DFT results

At the TPSS level, PtIrGe2 (Pmc21) (+1.6% biaxial strain in the (001) plane) shows a density of states within about 0.2 eV of the Fermi level of 0.167 states/eV per atom, an energy relative to the unstrained cell of 6.691 meV/atom and a mean in-plane stress, positive in tension of 4.160 GPa. According to DFT-PBE, FeCoNi (I4mm) (-2% biaxial strain in the (100) plane) has a density of states within about 0.2 eV of the Fermi level of 1.072 states/eV per atom, a mean Fermi velocity of 2.710 10⁵ m/s, a spin polarisation near the Fermi level of -67.71 %, a largest spin moment on one atom of 2.569 μB, an energy relative to the unstrained cell of 8.704 meV/atom and a mean in-plane stress, positive in tension of -6.644 GPa. According to MS2, Fe2Co2PdNi3 (Pmm2) has a density of states within about 0.2 eV of the Fermi level of 0.460 states/eV per atom, a spin polarisation near the Fermi level of -38.98 % and a largest spin moment on one atom of 3.076 μB. According to revPBE, Sr2LaIn (Fm-3m) has a density of states within about 0.2 eV of the Fermi level of 1.566 states/eV per atom and a mean Fermi velocity of 2.346 10⁵ m/s. According to DFT-PBEsol, TiPt2NiSi4 (Pm) (+2.4% biaxial strain in the (010) plane) has a density of states within about 0.2 eV of the Fermi level of 0.647 states/eV per atom, an energy relative to the unstrained cell of 9.557 meV/atom and a mean in-plane stress, positive in tension of 3.814 GPa. At the rSCAN level, Li2AgNbO4 (P-6m2) shows a density of states within about 0.2 eV of the Fermi level of 0.183 states/eV per atom. At the optB88-vdW level, HfZr3N4 (Cmmm) shows a density of states within about 0.2 eV of the Fermi level of 0.335 states/eV per atom. According to DFT-PBEsol, Ti3MoSi4 (Pm) (+1% uniaxial strain along [010]) has a density of states within about 0.2 eV of the Fermi level of 0.632 states/eV per atom.